* single-layer GeS with the SnS-type structure, at +2% strain along the zigzag axis with the other axis held, uniform polarization reversal at fixed lattice, at the transition state: r2SCAN+rVV10 (remark: not checked against measurements) shortest Ge-S distance (Ge with 5 neighbors) 2.33 Å, longest Ge-S distance (Ge with 5 neighbors) 3.41 Å